Calculated properties

PBEsol gives Ir$_2$Co$_3$PtAl$_2$ [No. 47] a magnetic moment of 0.59 μB/atom.

PBEsol gives CrPt$_7$ [No. 139] (-3% uniaxial deformation along [001]) (remark: doubtful) a magnetic moment of 0.30 μB/atom.

r2SCAN+D3(BJ) gives NdOI [No. 129] (lattice fixed to that of NdOAt) (remark: doubtful: the cell isn't fully relaxed) a magnetic moment of 1.00 μB/atom.

r2SCAN+rVV10 gives H$_4$MnAs$_3$NS$_6$ [No. 146] (+2.25% biaxial strain parallel to (0001), zero out-of-plane strain) a magnetic moment of 0.33 μB/atom.

HSE06 predicts that HfFe$_2$Al [No. 225] (+2% uniaxial deformation along [110]) has a magnetic moment of 0.25 μB/atom.

LDA predicts that YMnFeGe$_2$ [No. 119] ((001) in-plane biaxial strain of -0.75%) has a magnetic moment of 0.56 μB/atom.

PBEsol predicts that MnRhAs [No. 189] (magnetic ordering: UUD) has a magnetic moment of 0.33 μB/atom.

LDA predicts that MnFeZrGe2 [I-4m2, No. 119] (at 1.5 GPa) has a magnetic moment of 0.68 μB/atom.

HSE12s predicts that Mn$_3$Co$_3$Ni$_2$ [No. 71] (+3% biaxial strain parallel to (100), zero out-of-plane strain) has a magnetic moment of 2.31 μB/atom.

PBEsol predicts that VPbO$_2$ [No. 166] has a magnetic moment of 0.44 μB/atom.

r2SCAN-L predicts that Mn$_4$Fe [No. 87] has a magnetic moment of 1.30 μB/atom.

SCAN gives cubic cesium manganese chloride a magnetic moment of 0.00 μB/atom.

AM05 predicts that Rb$_2$CoF$_6$ [No. 225] (-2.4% uniaxial deformation along [001]) has a magnetic moment of 0.11 μB/atom.

rVV10 predicts that Mn$_3$FePt$_4$ [No. 123] (remark: not the ground state) has a magnetic moment of 2.04 μB/atom.

LDA predicts that the Fe-Ir-Pt compound FeIrPt6 [I4/mmm, No. 139] has a magnetic moment of 0.52 μB/atom.

PBEsol predicts that DyAgCu$_4$ [No. 216] ((111) in-plane biaxial strain of -2%) has a magnetic moment of 0.81 μB/atom. In the lab, unstrained DyAgCu4 (AuBe5 type, F-43m) shows a saturation moment per atom of 1.47 μB (polycrystal, 4.2 K, extrapolated to infinite field, Faraday magnetization).